DFT results

formula  space group  method  result  lab value
monoclinic AsGe₂Hg₂P₃  C2  r2SCAN meta-GGA  crystal density 6.42 g/cm^3; energy relative to the most stable decomposition products 22 meV per atom; atomisation energy per atom 2.72 eV/atom  -
rhombohedral Ga₂La₂Se  R-3m  r²SCAN+D4  crystal density 6.42 g/cm^3; energy relative to the most stable decomposition products -44 meV per atom; density of states at the Fermi level 0.35 per eV per atom  -
tetragonal F₆FeLi₂  P4₂/mnm  r2SCAN meta-GGA  crystal density 3.25 g/cm^3; energy relative to the most stable decomposition products -1 meV per atom; atomisation energy per atom 4.13 eV/atom  -
monoclinic As₂BBaKO₈  Cc  r2SCAN meta-GGA  crystal density 3.82 g/cm^3; energy relative to the most stable decomposition products -14 meV per atom; atomisation energy per atom 5.02 eV/atom  -
tetragonal Ba₃In₂O₅Te  P4/mmm  r2SCAN meta-GGA  crystal density 6.48 g/cm^3; energy relative to the most stable decomposition products -8 meV per atom; atomisation energy per atom 4.77 eV/atom  -
Tl2Cr3Te6  C2/m  r2SCAN meta-GGA  crystal density 6.64 g/cm^3; energy relative to the most stable decomposition products -1 meV per atom; atomisation energy per atom 3.00 eV/atom; density of states at the Fermi level 0.28 per eV per atom  -
tetragonal ordered W₀.₈Mo₀.₂  I4/m  r2SCAN meta-GGA  crystal density 17.41 g/cm^3; energy relative to the most stable decomposition products 3 meV per atom; atomisation energy per atom 7.50 eV/atom; density of states at the Fermi level 0.41 per eV per atom  -
monoclinic Ge₃RhTb₃  C2/m  r2SCAN meta-GGA  crystal density 8.88 g/cm^3; energy relative to the most stable decomposition products 2 meV per atom; density of states at the Fermi level 0.46 per eV per atom  -
monoclinic Bi₃Fe₄GdO₁₂  Pm  r2SCAN meta-GGA  crystal density 8.42 g/cm^3; energy relative to the most stable decomposition products 24 meV per atom; atomisation energy per atom 4.96 eV/atom  -
orthorhombic Cu₂Ge₃Y₂  Cmcm  r2SCAN meta-GGA  crystal density 6.66 g/cm^3; energy relative to the most stable decomposition products 11 meV per atom; atomisation energy per atom 4.63 eV/atom; density of states at the Fermi level 0.38 per eV per atom  -
CaRu2IrB2  Cmmm  r2SCAN meta-GGA  crystal density 9.59 g/cm^3; energy relative to the most stable decomposition products 66 meV per atom; atomisation energy per atom 6.13 eV/atom; density of states at the Fermi level 0.41 per eV per atom  -
YPdGa  Pnma  DFT (PBEsol)  crystal density 7.70 g/cm^3; density of states at the Fermi level 0.60 per eV per atom  -
triclinic CaO₇Ti₂Zr  P-1  r²SCAN+rVV10  crystal density 4.48 g/cm^3; energy relative to the most stable decomposition products -5 meV per atom; atomisation energy per atom 7.01 eV/atom  -
tetragonal TaW₇  P4/mmm  r2SCAN meta-GGA  crystal density 18.95 g/cm^3; energy relative to the most stable decomposition products 0 meV per atom; atomisation energy per atom 8.03 eV/atom; density of states at the Fermi level 0.31 per eV per atom  -
rhombohedral Cr₃Hf₂Mo  R-3m  r²SCAN+rVV10  crystal density 10.82 g/cm^3; energy relative to the most stable decomposition products 75 meV per atom; atomisation energy per atom 5.07 eV/atom; density of states at the Fermi level 0.55 per eV per atom  -
hexagonal CuEr₃GeS₇  P6₃  r²SCAN+rVV10  crystal density 6.07 g/cm^3; energy relative to the most stable decomposition products -21 meV per atom  density = 6.0248 g/cm³ (hexagonal, calculated from X-ray cell)
rhombohedral NSSc₂  R-3m  r2SCAN meta-GGA  crystal density 3.94 g/cm^3; energy relative to the most stable decomposition products 44 meV per atom; atomisation energy per atom 6.06 eV/atom; density of states at the Fermi level 0.36 per eV per atom  -
orthorhombic antimony telluride  Pnma  r²SCAN+rVV10  crystal density 6.18 g/cm^3; energy relative to the most stable decomposition products 29 meV per atom; atomisation energy per atom 2.72 eV/atom  Sb2Te3 (R-3m): cohesive energy = 2.53 eV per atom (heats of formation); Sb2Te3 (trigonal, R-3m): density = 6.505 g/cm³
ZnMoO4  P2/c  rev-vdW-DF2  crystal density 5.65 g/cm^3; energy relative to the most stable decomposition products -38 meV per atom  ZnMoO4 (P-1): density = 4.34 g/cm³
Os2Al3  I4/mmm  r2SCAN meta-GGA  crystal density 11.21 g/cm^3; energy relative to the most stable decomposition products 12 meV per atom; atomisation energy per atom 5.96 eV/atom; density of states at the Fermi level 0.29 per eV per atom  -
orthorhombic thulium orthoferrite  Pnma  r2SCAN meta-GGA  crystal density 8.33 g/cm^3; energy relative to the most stable decomposition products -17 meV per atom  density = 8.155 g/cm³ (single crystal, X-ray density, X-ray diffraction)
rhombohedral BaOTeZn  R3m  r2SCAN meta-GGA  crystal density 5.53 g/cm^3; energy relative to the most stable decomposition products 34 meV per atom; atomisation energy per atom 4.00 eV/atom  -
tetragonal CaHf₂Ir₃  P4/mmm  OFR2  crystal density 14.88 g/cm^3; density of states at the Fermi level 0.45 per eV per atom  -
monoclinic B₃Pt₄  C2/c  r2SCAN meta-GGA  crystal density 15.31 g/cm^3; energy relative to the most stable decomposition products 63 meV per atom; atomisation energy per atom 6.06 eV/atom; density of states at the Fermi level 0.25 per eV per atom  -
TaRu2  Pnma  r2SCAN meta-GGA  crystal density 14.11 g/cm^3; energy relative to the most stable decomposition products 41 meV per atom; atomisation energy per atom 7.17 eV/atom; density of states at the Fermi level 0.62 per eV per atom  -
monoclinic BaO₆Sr₅  C2/m  r2SCAN meta-GGA  crystal density 5.20 g/cm^3; energy relative to the most stable decomposition products 16 meV per atom; atomisation energy per atom 5.26 eV/atom  -
1T-titanium ditelluride  P-3m1  optB86b-vdW  crystal density 6.34 g/cm^3; energy relative to the most stable decomposition products -28 meV per atom; density of states at the Fermi level 0.50 per eV per atom  density = 6.24 g/cm³
cubic ordered Ta₀.₇₅Nb₀.₂₅  Fm-3m  r²SCAN+rVV10  crystal density 14.75 g/cm^3; energy relative to the most stable decomposition products 9 meV per atom; atomisation energy per atom 7.95 eV/atom; density of states at the Fermi level 1.26 per eV per atom  -
triclinic Hg₈Pb₃  P-1  r2SCAN meta-GGA  crystal density 12.15 g/cm^3; atomisation energy per atom 1.09 eV/atom; density of states at the Fermi level 0.33 per eV per atom  -
TiPtSi  Pnma  r2SCAN meta-GGA  crystal density 10.17 g/cm^3; energy relative to the most stable decomposition products -128 meV per atom; atomisation energy per atom 6.08 eV/atom; density of states at the Fermi level 0.14 per eV per atom  -
rhombohedral Ga₂O₆Zn₃  R3m  r2SCAN meta-GGA  crystal density 5.90 g/cm^3; energy relative to the most stable decomposition products 73 meV per atom; atomisation energy per atom 4.27 eV/atom  -
cubic Fe₃Rh  Fm-3m  r2SCAN meta-GGA  crystal density 8.92 g/cm^3; energy relative to the most stable decomposition products 23 meV per atom; atomisation energy per atom 5.00 eV/atom; density of states at the Fermi level 0.28 per eV per atom  -